[r²SCAN+rVV10] amorphous Si3N4 with 4.3 NH2 and 4.3 NH per nm², reaction [C11H19O2]* + Ru(tmm)(CO)3 → [C11H19O2]Ru(tmm)(CO)2* + CO (Ru(tmm)(CO)3 = tricarbonyl(trimethylenemethane)ruthenium) at a full inhibitor layer of 2,2,6,6-tetramethyl-3,5-heptanedione (enol) (bound by Hthd + NH2* → C11H19O2* + NH3; 1.7 per nm²), less one molecule per cell,, 1.16 nm² cell (remark: not checked against measurements; its edge-sharing tetrahedra may be unusually reactive; one patch of a glass that a learned potential made; the reference layer relaxed to a lower form; the slab has a lower form): energy change of reaction from isolated reactants to adsorbed products = 1.22 eV, reaction energy between isolated reactants and isolated products = 1.24 eV
[rev-vdW-DF2] otherwise H-covered Si(110), band of the Si-C stretch of CH3 bonded to Si (mixed with the wag of SiH2 bonded to C and Si; one mode per cell) at the reacting site before the step SiH2CH3* → SiH* + CH4(g) (at two bonded surface atoms (Si-SiH2CH3 and Si-H)), 1.3 nm² cell: harm. freq. = 681 cm⁻¹
[rev-vdW-DF2//r²SCAN+rVV10] amorphous TiO2 with 4.1 OH per nm², carrying the product of Mo(CO)6 → Mo(CO)5* + CO, reaction Mo(CO)5* + H2 → Mo(CO)4(H2)* + CO, 1.46 nm² cell (remark: not checked against measurements; one patch of a glass that a learned potential made; the ligand could probably leave far faster unaided): surface reaction barrier starting from the adsorbed state = 1.20 eV, TS energy relative to separated reactants = 1.13 eV
[RPBE] dinickel silicide (Ni2Si) [No. 62], Ge_Si (remark: not checked against measurements): formation energy relative to the most stable Ge site in the extreme Ni-rich limit, where a native defect has zero formation energy = 0.00 eV, formation energy relative to the most stable Ge site in the extreme Si-rich limit, where a native defect has zero formation energy = 0.00 eV, relative formation energy of Ge (most stable site = 0) at chemical potentials midway between the two limits = 0.00 eV
[r2SCAN] O_i in a-In-Ga-Zn-O (In:Ga:Zn = 1:3:6), at a site where it rests at charge 0 as a peroxide ion, with O bonded to Ga at 1.93 Å, Ga at 1.95 Å, and O bonded to Zn at 1.97 Å, Zn at 2.05 Å (remark: a learned potential made the glass; not checked against measurements, and a related check on crystals missed; the RPA puts such levels lower in energy; one site in one model): (0/2-) thermodynamic transition level below the conduction band edge = 1.00 eV
[ωB97X-D3(BJ)] gas-phase oxidative addition Ru(C2H5)Cp(CO) + CH3OH → RuH(C2H5)(CH3O)Cp(CO) (remark: a species has a lower, rearranged form): molar reaction entropy Δ_rS at T = 298 K and p = 1 bar = -174.1 J/(mol K), ΔZPVE from reactants to products = 3.1 kJ mol⁻¹
[scalar-relativistic r²SCAN] an isolated pair of neutral I and Ta atoms, lowest electronic state found, head-on collision, by centre-of-mass energy (remark: not checked against measurements): closest-approach distance at 1000 eV = 0.747 Å, closest-approach distance at 3000 eV = 0.551 Å
[rev-vdW-DF2] net ALD reaction MoF6 (g) + 3/4 Si2H6 (g) → Mo (s) + 3/2 SiF4 (g) + 9/4 H2 (g) (remark: this method missed its lab check, putting depositions too far uphill): ΔE_el for the reaction = -6.37 eV, ΔG at 200 °C with each gas at 1 bar = -7.41 eV, ΔG at 300 °C with each gas at 1 bar = -7.61 eV, ΔG at 400 °C with each gas at 1 bar = -7.81 eV